At the HSE06 on r2SCAN geometries level, an O atom (bonded to 1 In and 3 Zn at 1.90 to 2.24 Å) in amorphous InZnO_x (In/Zn = 1/2) (defect-free quenched configuration #7) (remark: such values missed their lab check; a learned potential made the glass) shows a ¹⁷O quadrupolar coupling constant C_Q of 3.68 MHz.
According to HSE06 on r2SCAN geometries, an O atom (bonded to 4 Zn; 3.94 Å from the defect) at interstitial H (charge +1; as a hydroxyl; nearest metals Zn at 2.4 Å, In at 2.6 Å, In at 2.7 Å, Zn at 2.9 Å and Zn at 3.0 Å) in amorphous In-Ga-Zn oxide (In:Ga:Zn = 1:1:2) (remark: such values missed their lab check; a learned potential made the glass) has a ¹⁷O quadrupolar coupling constant C_Q of 3.41 MHz.